First-principles data

According to r²SCAN+rVV10, ZnCdPbO3 (space group P4mm) has a mass density of 7.594 g cm⁻³, a ⟨dNN⟩ of 2.153 Å, a lattice parameter a of 4.047 Å, a lattice parameter c of 11.56 Å and a Pb-site bond length averaged over the 4 nearest neighbours of 2.346 Å.
At the GGA-PBE level, magnesium zirconate (space group Cm) (-3.6% biaxial (001) strain at constant perpendicular cell length) (remark: doubtful) shows an electron band mass of 1.39 m_0.